Simulation summary

r2SCAN+D3(BJ)-ATM gives a (1 0 0)-oriented orthorhombic Sc3RuC4 surface in Immm (film 6.6 angstroms in thickness) a WF of 3.5 eV.
WC gives Ta at the Nb position (Ta_Nb) in hexagonal NbWTe4 in P-6m2 (x_Ta = 25%) (remark: doubtful: the cells may differ in a second way, such as a distortion that only some of them made, so their differences needn't come from the stated change) a mean density of states in a window of roughly ±0.4 eV centred on EF of 0.449 states/eV per atom.
GFN1-xTB (tight binding) predicts that trigonal Al2InGa9N12 in P31m has a VRH shear modulus G of 47.73 GPa, an isotropic Young's modulus in the Voigt–Reuss–Hill (VRH) scheme of 122.0 GPa, a highest phonon frequency at q = 0 for the cell used in the calculation of 542.3 cm^-1, an excess enthalpy over a mechanical mixture of P3m1 InGa3N4 and P3m1 AlGa3N4 of -25.43 meV atom⁻¹, a ν_VRH of 0.279 and a Vickers hardness (empirical model) of 7.207 GPa.
PBE+D3 gives Mg3Zn3Al4N8 in C2 (remark: doubtful: it includes the strain energy of another functional's geometry) an excess enthalpy over a mechanical mixture of C2/c Mg3Al2N4 and C2/c Zn3Al2N4 of 21.61 meV atom⁻¹.
PBEsol gives a (0001)-oriented hexagonal FeRu3 surface in P6_3/mmc (film 4.2 angstroms in thickness) (remark: doubtful) an average nearest-neighbor distance of 2.414 angstrom, a slab thickness d between the centres of the outermost atoms of 1.970 angstrom and a minimum nearest-neighbour distance of 2.414 angstrom.
EAM (force field) gives a (0001)-oriented rhombohedral ordered W0.8Mo0.2 surface in R-3m (film 18.2 angstroms in thickness) a surface energy σ of 3.3 J m-2.
r2SCAN predicts that a (1 0 0)-oriented monoclinic Ru5Rh2 surface in C2/m (film 13.2 angstroms in thickness) has a surface energy σ of 2.9 J m-2.
r2SCAN predicts that a film with its surfaces parallel to the (001) planes of Cr (ca. 10 Å thick, outermost chromium exchanged for nickel) (remark: doubtful) has a calculated Eg of 0.0 eV.
PBE0@PBE predicts that an isolated sheet of monoclinic BiSbSeTe2 in C2/m (2L) has a calculated lowest direct bandgap of 1.230 eV.
PBE predicts that tetragonal FeCo2Zn in P4/mmm has a mean density of states in a window of roughly ±0.2 eV centred on EF of 0.772 states/eV per atom, an average Fermi velocity of 2.687 10⁵ m/s, a spin polarization P close to the Fermi level of -44.48 %, a VRH shear modulus G of 71.24 GPa, an isotropic Young's modulus in the Voigt–Reuss–Hill (VRH) scheme of 186.5 GPa and an elastic stiffness c11 of 221.5 GPa.
PBE0@PBE predicts that a (11-20)-oriented ferroelectric LiTaO3 surface in R3c (film 7.7 angstroms in thickness) has a valence band maximum below the vacuum level of 8.6 eV.
PBE predicts that Co3Ru in Pm-3m has a ΔHf of 0.2 eV per atom.
PBEsol predicts that a (11-20)-oriented hexagonal HfTaN2 surface in P-6m2 (film 9.0 angstroms in thickness) has a surface energy σ of 2.7 J m-2.
MACE-MPA-0 (machine-learned potential) predicts that a (0001)-oriented hexagonal Mg3Au surface in P6_3/mmc (film 8.5 angstroms in thickness) has a surface energy σ of 0.8 J m-2.
SevenNet-l3i5 (machine-learned potential) predicts that the neutral O vacancy (V_O) (next to 2 Pt and 1 Rh) in orthorhombic RhPtO4 in Cmmm (24-atom supercell, elemental reference states) has an E_form of 2.0 eV.
PBEsol predicts that a (11-20)-oriented rhombohedral ordered ZnS0.5Se0.5 surface in R3m (film 5.8 angstroms in thickness) has a valence band maximum below the vacuum level of 5.8 eV.
MACE-MPA-0 (machine-learned potential) gives monoclinic ZnSnO3 in C2/m a cell volume per atom of 14 Å³/atom.
PBEsol predicts that trigonal WSiC2 in P3m1 has a wavenumber of the lowest-lying optical phonon at the Brillouin zone centre (negative if imaginary) of 147.6 cm^-1.
PBE gives Hf substituting for Ta in Li2TaNbS6 in Pmc21 (1 in 4) a substitution energy E_sub of -0.5 eV.
LDA predicts that a (11-20)-oriented TlInS2-III surface in P6_3/mmc (film 9.6 angstroms in thickness) has a valence band maximum below the vacuum level of 4.8 eV.
PBE gives Pd3PtGe2Si2 in Pm a cell volume per atom of 16 Å³/atom.
SCAN gives a sheet of Sb4Se3Te3 in C2/m (2 layers) a hole eff. mass (directional harmonic avg.) of 0.202 m0.
MACE-MPA-0 (machine-learned potential) gives orthorhombic W3Mo2Ru in Amm2 a bulk modulus K of 287 GPa.
LDA predicts that the (100) surface of TiW in Cmmm (9.4 Å film) has a mean density of states in a window of roughly ±0.2 eV centred on EF of 1.363 states/eV per atom.
PBEsol gives tetragonal IrRh4Al5 in P4/m a cell length a of 6.654 angstrom and a c of 2.977 angstrom.
r2SCAN gives triclinic Ga4B2Sb5P in P1 (remark: doubtful: the gap is so narrow that the bands may be inverted) a hole eff. mass (directional harmonic avg.) of 0.124 m0.
SevenNet-l3i5 (machine-learned potential) gives monoclinic LuZrPt4 in C2/m a cell volume per atom of 18 Å³/atom.
PBEsol gives orthorhombic CdMgZn2O4 in Amm2 an aggregate compressional wave velocity VP of 5.407 km/s, an isotropic aggregate VS of 2.300 km/s and a Debye temperature ΘD from the average sound velocity of 325.4 K.
SevenNet-l3i5 (machine-learned potential) gives a neutral H interstitial defect (H_i) in rhombohedral MnS in R-3m (Mn-rich environment, 28 atoms per supercell) an E_form of 1.2 eV.
LDA predicts that In3Ga2AlAsN5 in P3m1 (remark: doubtful: it includes the strain energy of another functional's geometry) has a ΔHf of -0.4 eV per atom.
WC gives hexagonal LiHg3 in P6_3/mmc a mean density of states in a window of roughly ±0.2 eV centred on EF of 0.282 states/eV per atom.
PBE predicts that Ga at the Si position (Ga_Si) in orthorhombic ZnSiN2 in Pna2_1 (x_Ga = 25%) has a cell length a of 5.365 angstrom, a b-axis lattice constant of 6.356 angstrom, a c of 5.134 angstrom, a ⟨d⟩ from the doped site to its 4 NNs of 1.940 angstrom and a ΔV_atom/V_atom of 3.546 %.